## rhombohedral Ca2GaPt in #160
r2SCAN+rVV10 results
Ca 3d partial density of states at the Fermi level per eV per Ca atom: 0.37
Pt 5d partial density of states at the Fermi level per eV per Pt atom: 0.24
Ga 4s partial density of states at the Fermi level per eV per Ga atom: 0.067
Ga 4p partial density of states at the Fermi level per eV per Ga atom: 0.84